MgCu5 (space group F-43m, cubic), neutral point defect Mg_Cu (6-fold site), Cu-rich limit, 48-atom supercell by AM05 (remark: doubtful: it includes the strain energy of another functional's geometry) -> formation energy 0.36 eV
ordered Ta0.5Nb0.5Mo (space group P4/mmm, tetragonal), point defect Hf_Ta, substitution level 1/8 by HSE06 -> density of states N(E) averaged over approximately EF ± 0.4 eV 0.638 states/eV per atom
Mn2Fe3Co (space group P3m1, trigonal), point defect Ru_Co, substitution level 1/6 by TM -> density of states N(E) averaged over approximately EF ± 0.4 eV 0.909 states/eV per atom, spin polarization near EF 57.32 %, net spin magnetisation per cell 64.93 Bohr magnetons, maximum local spin moment 2.432 Bohr magnetons
Hf2PdSi2 (space group C2/m, monoclinic) by r²SCAN-L (remark: doubtful: it includes the strain energy of another functional's geometry) -> ΔHf -0.78 eV/atom
BaNiRuGe2 (space group I-4m2), Fe substituting for Ru, 1 in 5 by HSE06 -> density of states N(E) averaged over approximately EF ± 0.4 eV 0.251 states/eV per atom
Ti2Co3NiSi3Ge (space group P1, triclinic) by PBEsol -> ΔHf -0.61 eV/atom
ordered AlP0.5Sb0.5 (space group Cm, monoclinic), point defect Se_P (site 1 of 3), 16.7% Se doping by r2SCAN -> calculated width of the largest electronic gap close to EF 1.046 eV, calculated energy separation between the highest filled and lowest empty states 0.000 eV
Ba3Ag4Sn2(010) surface (space group C2/m, monoclinic), 4.8 Å slab by PBEsol -> E_vac − EF 2.86 eV
CdHg4SeTe4 (space group Imm2), (100) surface, 9.1 Å film by mBEEF -> EA 4.65 eV
SrSn2Te3(100) surface (space group Immm, orthorhombic), 9.1 Å slab by HSE06 -> surface energy 0.23 J m-2
Li2UN2(11-20) surface (space group P-3m1, trigonal), 6.9 Å slab by PBEsol -> E_vac − EF 2.46 eV
Ca4Bi2AsPO12 (space group Cm, monoclinic) by OFR2 (remark: doubtful) -> mh* (harmonic average over directions) 7.574 m_e
TaNbMo5P7 (space group P3m1), neutral H interstitial, 42-atom cell by HSE06 -> density of states N(E) averaged over approximately EF ± 0.4 eV 0.347 states/eV per atom
alpha-quartz GeO2, point defect Ni_Ge, 16.7% Ni doping by r2SCAN -> net spin magnetisation per cell 4 Bohr magnetons, maximum local spin moment 2.088 Bohr magnetons
InBi3Te4 (space group I4/mmm) by BEEF-vdW -> density of states N(E) averaged over approximately EF ± 0.2 eV 0.536 states/eV per atom
WRu2Al (space group Fm-3m, cubic) by PBEsol -> density of states N(E) averaged over approximately EF ± 0.4 eV 1.017 states/eV per atom